Simulation summary

Formula & System & Method & Remark & Result \\
\hline
N_O in low-density a-InGaZnO₄ (4.75 g/cm³) & O site originally coordinated by Ga (1.81 Å) and two In (2.05, 2.21 Å), EF at the CBM, referenced to ½N₂ and ½O₂ & r2SCAN & a learned potential made the glass; not checked against measurements, and a related check on crystals missed; one site in one model; may include the glass's own relaxation & formation energy in charge state +1 5.87 eV; formation energy in charge state -1 3.76 eV \\
hydrogen interstitial close to the amorphous HfO₂/amorphous InGaZnO₄ interface & 5.8 Å into the amorphous InGaZnO4 from interface 1, bonded to 1 O at charge +1, bonded to 1 Ga + 1 In + 1 Zn at charge -1, Fermi level at the VBM of amorphous InGaZnO4, against H2 molecules & HISS & one site in one model; not checked against measurements & defect formation energy in charge state +1 -3.75 eV; defect formation energy in charge state -1 4.29 eV \\
F on O's site in amorphous Ga-Zn oxide (Ga:Zn = 1:2) & at an O site originally bonded to Ga at 1.87 Å, Zn at 1.99 Å, Zn at 2.20 Å, Zn at 2.21 Å, Fermi level at the conduction band minimum, against ½F2 and ½O2 & HSE06 (relaxed in HSE06) & a learned potential made the glass; not checked against measurements; one site in one model & formation energy in charge state +1 -0.35 eV; formation energy in charge state -1 -0.38 eV \\
SiF3 adsorbed on Si/Ti-terminated C54-TiSi2(131) (axes a < b < c) & - & rev-vdW-DF2 & this method missed its lab check & formation energy w.r.t. HF(g) + SiH₄(g) + H₂(g) -5.14 eV \\
N on O's site in amorphous In-Ga oxide (In:Ga = 1:1) & at an O site originally bonded to Ga at 1.83 Å, In at 2.11 Å, In at 2.16 Å, Fermi level at the conduction band minimum, against ½N2 and ½O2 & HSE06 & a learned potential made the glass; not checked against measurements, and a related check on crystals missed; a single hole may be bound too weakly; one site in one model & formation energy in charge state 0 4.59 eV \\
F_O defect in a-Ga-Zn-O (Ga/Zn = 2/1) & O site, d(Ga–O) = 1.84, 1.86, 1.87 Å in the defect-free cell, EF = E_CBM, chemical potentials from ½F₂ and ½O₂ & DD-PBE0 & a learned potential made the glass; not checked against measurements; one site in one model & formation energy in charge state +1 1.19 eV \\
Hf(CH₂)(CH₃) on Hf/N-terminated HfN(100) & - & r2SCAN+rVV10//rev-vdW-DF2 & the same calculation in rev-vdW-DF2 missed its lab check & formation energy w.r.t. Hf(s) + CH₄(g) + H₂(g) 0.86 eV \\
oxygen interstitial (O_i) in a-In-Ga-Zn-O with In:Ga:Zn = 4:2:3 & EF = Ec, μ = ½E(O₂), O_a–O_b peroxo species when q = 0, r(O_a–In) = 2.11, 2.29 Å, r(O_b–In) = 2.17, 2.21 Å & DD-PBE0 & a learned potential made the glass; not checked against measurements, and a related check on crystals missed; one site in one model & formation energy in charge state 0 1.00 eV; formation energy in charge state -2 -0.85 eV \\
SiH₃SiHSiH₃/MoSi₂(10-11) (hexagonal phase, Si termination) & - & rev-vdW-DF2 & this method missed its lab check; some starts fell apart, so it may be short-lived & formation energy (reference species: SiH₄(g), H₂(g)) -1.08 eV \\
atomic H adsorbed on Al-terminated θ-CuAl2(001) precovered with 2.2 acac per nm² & 1.83 nm² cell, acac: acetylacetonate & optB88-vdW//rev-vdW-DF2 & the same calculation in rev-vdW-DF2 missed its lab check on clean surfaces; the layer has a lower arrangement that the search missed & formation energy w.r.t. H₂ gas -0.32 eV \\
adsorbed SiClCH₃ on Si-terminated tetragonal WSi₂(112) & - & RPBE//rev-vdW-DF2 & the same calculation in rev-vdW-DF2 missed its lab check & ΔE_form (ref. CH₄(g), SiH₄(g), HCl(g), H₂(g)) -0.58 eV \\
fluorine interstitial (F_i) in a-In-Ga-Zn-O with In:Ga:Zn = 3:2:1 & fluoride site at q = -1, bond lengths F–Ga 2.00 Å, F–In 2.30 and 2.51 Å, Fermi level at the CBM, relative to ½F₂ & DD-PBE0 & a learned potential made the glass; not checked against measurements; one site in one model & formation energy in charge state -1 -3.33 eV \\
CH₃N(CH₃)CH₂C(CH₃)(O)O adsorbed on the Cu (111) facet & - & RPBE//rev-vdW-DF2 & the same calculation in rev-vdW-DF2 missed its lab check & ΔE_form (ref. CH₄(g), NH₃(g), H₂O(g), H₂(g)) 7.83 eV \\
near-interfacial nitrogen vacancy in the Si₃N₄/Si(111) system & 3.6 Å from interface 2 on the amorphous Si₃N₄ side, bonded to 3 Si atoms, EF at the valence-band top of Si, relative to molecular N₂ & r2SCAN & one site in one model; not checked against measurements & defect formation energy in charge state +3 2.74 eV \\
Al(N(CH3)2)(C2H5) adsorbed on Al-terminated γ-TiAl(110) & - & r2SCAN+rVV10//rev-vdW-DF2 & the same calculation in rev-vdW-DF2 missed its lab check; the slab's lower magnetic state isn't used & formation energy (reference phases: Al(s), CH₄(g), NH₃(g), H₂(g)) 1.41 eV \\
HCO adsorbed on the Mo(110) surface precovered with 2.7 × 10^14 CH₂CHCH₂/cm² & supercell area of 1.12 nm² & RPBE//rev-vdW-DF2 & the same calculation in rev-vdW-DF2 missed its lab check on clean surfaces & formation energy w.r.t. CH₄(g) + H₂O(g) + H₂(g) 1.07 eV; adsorption energy difference from the bare surface (positive if weaker) 0.11 eV \\
CH2C(CH)O adsorbed on Si-terminated NiSi2(111) & - & optB88-vdW//rev-vdW-DF2 & the same calculation in rev-vdW-DF2 missed its lab check & formation energy w.r.t. CH₄(g) + H₂O(g) + H₂(g) 3.10 eV \\
atomic H adsorbed on Co/Si-terminated CoSi(100) precovered with 15.4 Si per nm² & 1.17 nm² cell & r2SCAN+rVV10//rev-vdW-DF2 & the same calculation in rev-vdW-DF2 missed its lab check on clean surfaces; the surface itself rearranges; the layer rearranges into a higher form than its reference, and a lower one may exist; the slab's lower magnetic state isn't used & formation energy w.r.t. H₂ gas -0.49 eV; adsorption energy difference from the bare surface (positive if weaker) -0.21 eV \\
Mo(cyclo[CCHCHCHCH])Cp adsorbed on Mo/N-terminated β-Mo2N(001) & - & RPBE//rev-vdW-DF2 & the same calculation in rev-vdW-DF2 missed its lab check & formation energy w.r.t. Mo(s) + CH₄(g) + H₂(g) 12.57 eV \\
F_O defect in a-In-Ga-O (In/Ga = 3/1) & mean over sites, EF = E_CBM, vs. ½F₂ and ½O₂ & HSE06 & a learned potential made the glass; not checked against measurements; some sites trap no further electrons & formation energy in charge state +1 -1.11 eV \\
single absorbed water molecule in amorphous Ga₂O₃ (as H2O or 2 OH) & at a site beside a void where it rests at charge 0 as a whole molecule, with O bonded to Ga at 2.20 Å, Fermi level at the conduction band minimum, against water vapour & DD-PBE0 & a learned potential made the glass; not checked against measurements, and a related check on crystals missed; without dispersion; one site in one model & formation energy in charge state 0 -0.06 eV \\
CH₃CH(CH₃)NCH on Si-terminated CoSi₂(111) & - & RPBE//rev-vdW-DF2 & the same calculation in rev-vdW-DF2 missed its lab check & formation energy w.r.t. CH₄(g) + NH₃(g) + H₂(g) 4.35 eV \\
an interstitial N2 molecule in amorphous In-Ga-Zn oxide (In:Ga:Zn = 1:1:2) & at a site beside a void where it rests at charge 0 as an N2 molecule, with N bonded to no metal, and N bonded to no metal, Fermi level at the conduction band minimum, against N2 gas & HISS & a learned potential made the glass; not checked against measurements; without dispersion; one site in one model; includes a lasting rearrangement of the glass & formation energy in charge state 0 1.00 eV \\
oxygen vacancy (V_O) in amorphous indium gallium zinc oxide with In:Ga:Zn = 10:1:1 & site-averaged, EF at the CBM, relative to ½O₂ & r2SCAN & a learned potential made the glass; not checked against measurements; some of its traps are shallow in r2SCAN, and may ionise in a larger cell & formation energy in charge state 0 3.45 eV \\